DFT results

DFT-r2SCAN gives monoclinic La2(CN2)3 (space group C2/m, no. 12) a lattice thermal conductivity in its best direction at 300 K by the Boltzmann equation in r2SCAN of 7.50 W/(m K). DFT-r2SCAN predicts that orthorhombic La3AgO (space group Cmcm, no. 63) has a resistivity at 300 K of a square wire 8 nm wide in r2SCAN, with any correction for spin-orbit coupling of 122.3 μΩ cm, a Drude lifetime of the electrons at 300 K in r2SCAN, with any correction for spin-orbit coupling of 4.6 fs, a phonon-limited resistivity at 77 K by Ziman's formula in r2SCAN, with any correction for spin-orbit coupling of 28.92 μΩ cm, a plasma energy in r2SCAN, with any correction for spin-orbit coupling of 2.82 eV, a rise of the phonon-limited resistivity with temperature at 300 K of 0.343 % per K and a ratio of the highest to the lowest resistivity by direction in r2SCAN, with any correction for spin-orbit coupling of 1.47.